Calculated properties

Compound  Case  Method  Remark  Result
gaseous CH3NHCH  -  ωB97M-V//ωB97X-D3(BJ)  not checked against measurements  adiabatic IE 7.88 eV
gaseous NiOI  name: iodooxonickel  r2SCAN-D4//ωB97X-D3(BJ)  not checked against measurements; lacks the spin-orbit correction  first adiabatic ionization energy (cation relaxes to a rearranged structure) 9.72 eV
gaseous GaFCl2  name: dichlorofluorogallium  r2SCAN-D4//ωB97X-D3(BJ)  not checked against measurements  adiabatic IE 11.45 eV; VEA 0.58 eV; adiabatic electron affinity EA_ad 1.99 eV; E(neutral) − E(anion) at the anion's equilibrium geometry 3.26 eV
gaseous CBrI3  name: bromotriiodomethane  CCSD(T)//ωB97X-D3(BJ)  not checked against measurements  first adiabatic ionization energy (cation relaxes to a rearranged structure) 9.06 eV; VEA 1.39 eV; adiabatic electron affinity EA_ad 1.98 eV; E(neutral) − E(anion) at the anion's equilibrium geometry 2.52 eV